Computed values

Q: What does rev-vdW-DF2 give for TiCpNCl2 adsorbed on N/Ti-terminated TiN(100)?
A: The Ti-N bond length within the adsorbate is 1.73 Å.